DFT results

In$_{3}$GaAl$_{2}$P$_{6}$ (indium gallium aluminum phosphide) (space group C222, #21) by PBEsol → electron effective mass 0.14 m_0
MgHgZn2Se4 (space group I-42m) by r2SCAN → electron effective mass 0.13 m_0
SrAu$_{2}$SnSe$_{4}$ (strontium gold tin selenide) (space group I222, #23) by r2SCAN → electron effective mass 0.41 m_0
ordered ZnSi$_{0.75}$Ge$_{0.25}$O$_{3}$ (space group R3, #146) by PBEsol → electron effective mass 0.30 m_0
ordered Sn$_{0.4}$Ge$_{0.6}$Se$_{0.2}$Te$_{0.8}$ (space group R3m, #160) by LDA → electron effective mass 0.38 m_0
Tl$_{2}$SeBr$_{6}$ (space group I4/m, #87) by GAM → electron effective mass 0.50 m_0
YGaN$_{2}$ (yttrium gallium nitride) (space group P3m1, #156) by rVV10 → electron effective mass 0.13 m_0
Sc$_{5}$CuSe$_{5}$S$_{3}$ (space group Cm, #8) by HSE06 (remark: doubtful: the result may have an error that comes from the set-up or the analysis) → electron effective mass 0.59 m_0
MgAgP (space group F-43m) by r2SCAN → electron effective mass 0.06 m_0
Sb$_{2}$Se$_{2}$S, atomically thin sheet by PBEsol → electron effective mass 0.15 m_0
Na$_{7}$Ag$_{5}$Sb$_{4}$O$_{16}$ (space group P2, #3) by PBEsol → electron effective mass 0.53 m_0
Ba$_{8}$Zn$_{4}$N$_{4}$SbAs$_{2}$P (space group Cm, #8) by r2SCAN → electron effective mass 1.03 m_0
Sc$_{4}$P$_{2}$SbAsO$_{16}$ (space group Immm, #71) by r2SCAN → electron effective mass 0.42 m_0
Pb$_{2}$CdSe$_{2}$Te (space group P$\bar{3}$m1, #164) by TASK (remark: doubtful) → electron effective mass 0.19 m_0
ordered Ga$_{0.25}$Al$_{0.75}$Sb$_{0.5}$As$_{0.5}$ (space group Amm2, #38) by AM05 → electron effective mass 0.07 m_0
Fr$_{2}$NiH$_{3}$F (space group Fmm2, #42) by r2SCAN → electron effective mass 0.64 m_0
In2F3 (space group C2/m) by AM05 → electron effective mass 0.62 m_0
CdSnS2 (space group P63mc) by HISS → electron effective mass 0.36 m_0
Te$_{2}$Se (space group R3m, #160) by r2SCAN+D3(BJ) (remark: doubtful) → electron effective mass 0.15 m_0
C$_{3}$NH$_{5}$Br (space group P$\bar{1}$, #2) by rVV10 (remark: doubtful) → electron effective mass 2.39 m_0
SrPtWO$_{6}$ (strontium platinum tungsten oxide) (space group P312, #149) by r2SCAN (remark: doubtful) → electron effective mass 2.53 m_0
In$_{3}$Bi$_{3}$Te$_{5}$Se (space group Cm, #8) by r2SCAN → electron effective mass 0.23 m_0
lithium silicofluoride (space group P321, #150) by PBEsol → electron effective mass 0.67 m_0
MgCd2Cl6 (space group C2/m), sheet, 2 layers by LDA → electron effective mass 1.18 m_0
Sc$_{3}$InSi$_{4}$O$_{14}$ (space group R$\bar{3}$m, #166) by PBEsol → electron effective mass 0.56 m_0
K$_{3}$F$_{2}$Br (space group Immm, #71) by rev-vdW-DF2 → electron effective mass 0.47 m_0
Sc$_{2}$BiSbTe$_{6}$ (space group Pm, #6) by r2SCAN+rVV10 (remark: doubtful) → electron effective mass 0.86 m_0
HfTiSnSe$_{3}$S$_{3}$ (space group Cm, #8) by GAM (remark: doubtful) → electron effective mass 0.81 m_0
ordered Cs$_{2}$Rb$_{2}$Zn$_{0.5}$Hg$_{0.5}$Bi$_{2}$ (space group C2/m, #12) by LDA (remark: doubtful: the gap is so narrow that the bands may be inverted) → electron effective mass 0.21 m_0
Mg2Zn6Se3STe4 (space group Fmm2) by r2SCAN → electron effective mass 0.15 m_0
CaMg$_{2}$CdTeSe$_{3}$ (space group Immm, #71) by r2SCAN → electron effective mass 0.31 m_0
Sr$_{5}$CaHfO$_{8}$ (strontium calcium hafnium oxide) (space group Immm, #71) by r2SCAN → electron effective mass 0.51 m_0